trigonal AcHgO6I [P312], I_i^× center, 27-atom supercell by DFT (r2SCAN) -> maximum host-atom displacement 0.589 angstrom
rhombohedral Ti3PtSe6 [R-3], O_i^× center, 30-atom supercell by DFT (r2SCAN) -> maximum host-atom displacement 0.803 angstrom
MgZn2-type Na2Ba, N_i^× center, 36-atom supercell by DFT (r2SCAN) -> maximum host-atom displacement 0.625 angstrom
HfTi3Zn4 [P4/mmm], neutral Hf vacancy, 32-atom cell by DFT (r2SCAN) -> maximum host-atom displacement 0.201 angstrom